Calculated properties

Q: What does perturbation theory (r²SCAN) give for K2PtO2 (Immm)?
A: The electronic permittivity, as AMSET was given it is 4.0.

Task: estimate the perturbation theory (r²SCAN) result for Rb2Te3 (Pnma) (temperature: 600, bands: hse06, carriers: electrons, doping: 19).
Answer: electronic permittivity, as AMSET was given it 7.0

Task: estimate the perturbation theory (r²SCAN) result for AlBi3S6 (P2_1/m) (temperature: 600, bands: hse06, carriers: holes, doping: 19).
Answer: electronic permittivity, as AMSET was given it 10.0

Task: estimate the perturbation theory (r²SCAN) result for SrLa2Se4 (I-42d).
Answer: electronic permittivity, as AMSET was given it 7.4

Task: estimate the perturbation theory (r²SCAN) result for ordered Cd0.2Zn0.8Te (I-4) (temperature: 600, bands: hse06, carriers: electrons, doping: 19).
Answer: electronic permittivity, as AMSET was given it 7.8

Task: estimate the perturbation theory (r²SCAN) result for ordered Hg0.5Zn0.5Te0.75S0.25 (C2).
Answer: electronic permittivity, as AMSET was given it 9.7

Q: What does perturbation theory (r²SCAN) give for KSi (potassium monosilicide) (I4_1/acd)?
A: The electronic permittivity, as AMSET was given it is 6.2.

Task: estimate the perturbation theory (r²SCAN) result for defect chalcopyrite CdIn2Se4 (I-4).
Answer: electronic permittivity, as AMSET was given it 6.7